| Formula | Symmetry | Functional | Result |
|---|---|---|---|
| GaCuPtIr | F-43m | r²SCAN | d_NN(Ir–Cu) 2.60 Å; d_NN(Ir–Ga) 2.60 Å; d_NN(Pt–Cu) 2.60 Å |
| Bi2CrTi6 | P-62m | r²SCAN | d_NN(Ti–Cr) 2.50 Å; d_NN(Ti–Bi) 2.91 Å |
| Ti2CuS4 | C2/m | r²SCAN | d_NN(Cu–S) 2.42 Å; d_NN(Ti–S) 2.42 Å |
| Sc3Co2ZnIn3 | P-6 | r²SCAN | d_NN(Co–In) 2.64 Å; d_NN(Sc–Co) 2.70 Å; d_NN(Zn–In) 2.72 Å |
| Np3NaCs3S8 | R-3m | r2SCAN+rVV10 | d_NN(Np–S) 2.68 Å; d_NN(Na–S) 2.88 Å; d_NN(Cs–S) 3.44 Å |
| Pd2OF2 | P1 | r²SCAN | d_NN(Pd–O) 1.94 Å; d_NN(Pd–F) 1.95 Å |
| Mg2MoO7Se | P21 | r²SCAN | d_NN(Se–O) 1.71 Å; d_NN(Mo–O) 1.75 Å; d_NN(Mg–O) 1.99 Å |
| CoF3 | C2/c | r2SCAN+U | d_NN(Co–F) 1.86 Å |
| Au2RhZr | I4/mmm | r²SCAN | Au–Au nearest-neighbor distance 2.76 Å; d_NN(Zr–Rh) 2.76 Å |
| Co12ZrB6 | R-3m | r²SCAN | d_NN(Co–B) 1.98 Å; d_NN(Zr–B) 2.95 Å |
| Al6Pd5Ni | Immm | r²SCAN | d_NN(Ni–Al) 2.55 Å; d_NN(Pd–Al) 2.59 Å |
| C16H16CoN2O4 | P-1 | r2SCAN+rVV10 | d_NN(H–C) 1.08 Å; d_NN(C–O) 1.26 Å; d_NN(N–C) 1.34 Å; C–C nearest-neighbor distance 1.38 Å; d_NN(Co–O) 2.02 Å |
| SnAgLaSe3 | Cmcm | r2SCAN+rVV10 | d_NN(Ag–Se) 2.62 Å; d_NN(La–Se) 3.01 Å; d_NN(Sn–Se) 3.06 Å |
| FeNi6Rh | P-6m2 | r²SCAN | Ni–Ni nearest-neighbor distance 2.47 Å; d_NN(Ni–Rh) 2.51 Å; d_NN(Fe–Ni) 2.52 Å |
| CsCdSbS3 | P21/m | r2SCAN+rVV10 | d_NN(Sb–S) 2.44 Å; d_NN(Cd–S) 2.53 Å; d_NN(Cs–S) 3.51 Å |
| Bi4Pt2Ba3 | C2/m | r2SCAN+rVV10 | d_NN(Pt–Bi) 2.70 Å; d_NN(Ba–Pt) 3.33 Å; d_NN(Ba–Bi) 3.46 Å |
| RuAgNaF6 | P-31c | r²SCAN | d_NN(Ru–F) 1.93 Å; d_NN(Na–F) 2.29 Å; d_NN(Ag–F) 2.43 Å |
| UPb2KCl8 | P2/m | r2SCAN+U | d_NN(U–Cl) 2.77 Å; d_NN(Pb–Cl) 2.81 Å; d_NN(K–Cl) 3.06 Å |
| MnCoTlS3 | P21/m | r²SCAN | d_NN(Co–S) 2.25 Å; d_NN(Mn–S) 2.37 Å; d_NN(Tl–S) 3.20 Å |
| Zn4LaCa | Immm | r²SCAN | Zn–Zn nearest-neighbor distance 2.56 Å; d_NN(Ca–Zn) 3.18 Å; d_NN(La–Zn) 3.22 Å |
| Au2CuCa8 | Cm | r²SCAN | d_NN(Ca–Au) 2.96 Å; d_NN(Ca–Cu) 3.07 Å |
| Cu2RbCs3F9 | P-3m1 | r²SCAN | d_NN(Cu–F) 1.91 Å; d_NN(Rb–F) 2.64 Å; d_NN(Cs–F) 3.00 Å |
| AgCoK2H6 | P-3m1 | r²SCAN | d_NN(Co–H) 1.56 Å; d_NN(Ag–H) 2.11 Å; d_NN(K–H) 2.77 Å |
| Li9Co7O16 | P-1 | r2SCAN+U | d_NN(Co–O) 1.83 Å; d_NN(Li–O) 1.99 Å |
| Cu3LaP2 | C2/m | r²SCAN | d_NN(Cu–P) 2.29 Å; d_NN(La–P) 3.01 Å |
| In7Pd2Y | I4/mmm | r²SCAN | d_NN(Pd–In) 2.72 Å; In–In nearest-neighbor distance 3.11 Å; d_NN(Y–In) 3.24 Å |
| CrK4O4 | P-1 | r2SCAN+U | d_NN(Cr–O) 1.78 Å; d_NN(K–O) 2.58 Å |
| NaTaS2 | P63/mmc | r²SCAN | d_NN(Ta–S) 2.50 Å; d_NN(Na–S) 2.79 Å |
| AuCu3Ba2 | Fmmm | r²SCAN | Cu–Cu nearest-neighbor distance 2.47 Å; d_NN(Cu–Au) 2.66 Å; d_NN(Ba–Cu) 3.34 Å; d_NN(Ba–Au) 3.40 Å |
| Co5ZrP2 | Immm | r²SCAN | d_NN(Co–P) 2.13 Å; d_NN(Zr–P) 2.77 Å |
| GaMnRh2 | P4/mmm | r²SCAN | d_NN(Rh–Ga) 2.61 Å; d_NN(Rh–Mn) 2.61 Å |
| Pb2Br3Cl | P3m1 | r2SCAN+rVV10 | d_NN(Pb–Cl) 2.91 Å; d_NN(Pb–Br) 3.04 Å |